{"formula": "CsNbP2O8", "sg": "C2/m", "case": "N substituting for O (site 1 of 3), 1 in 24", "xc": "r²SCAN", "net spin moment of the cell [μB]": 1, "largest spin moment on one atom [μB]": 0.498}
{"formula": "SnTiS4", "sg": "P21/c", "xc": "r²SCAN", "formation energy [eV per atom]": -0.8}
{"formula": "ordered Mg0.6Zn0.4", "sg": "Immm", "case": "(100)-oriented surface, 4.4 Å film", "xc": "PET-OMat-S (machine-learned potential)", "surface energy [J/m²]": 0.7}
{"formula": "In2MgPo4", "sg": "I-42m", "xc": "r2SCAN+D3(BJ)-ATM", "hole mass (harmonic mean over directions) [m_e]": 0.103}
{"formula": "Sn5Ge2Si5", "sg": "P1", "case": "neutral germanium-site vacancy (VGe) (next to 2 Si and 2 Sn), 24-atom cell, from the pure elements", "xc": "vdW-DF3-opt1", "remark": "doubtful: it includes the strain energy of another functional's geometry", "formation energy [eV]": 1.5}
{"formula": "CaI2", "sg": "R-3m", "case": "sheet, 4 layers", "xc": "PET-OMat-S+D3(BJ) (machine-learned potential)", "cleavage energy [J/m²]": 0.2}
{"formula": "SnAu2SrS4", "sg": "I222", "xc": "LDA", "hole mass (harmonic mean over directions) [m_e]": 0.666}
{"formula": "Al4Cu2Fe", "sg": "I4/mmm", "case": "(101)-oriented surface, 7.6 Å film", "xc": "r2SCAN+rVV10", "density of states within about 0.2 eV of the Fermi level [states/eV per atom]": 0.579}
{"formula": "NiSrSi2", "sg": "R3m", "case": "neutral interstitial hydrogen (H_i), 32-atom cell, from the pure elements", "xc": "HSE", "remark": "doubtful: it includes the strain energy of another functional's geometry", "formation energy [eV]": -0.3}
{"formula": "ordered Cs0.2Rb0.8Br", "sg": "I4/mmm", "case": "(110)-oriented surface, 13.9 Å film", "xc": "HISS+SOC", "calculated smallest direct gap [eV]": 5.606}
{"formula": "InNa3Cl6", "sg": "R3", "case": "substitutional magnesium on the sodium site (MgNa) (site 3 of 3), 1 in 9", "xc": "GGA-PBEsol", "net spin moment of the cell [μB]": 1, "largest spin moment on one atom [μB]": 0.387}
{"formula": "BiNa2Rb", "sg": "Pmmn", "xc": "HSE", "formation energy [eV per atom]": -0.4}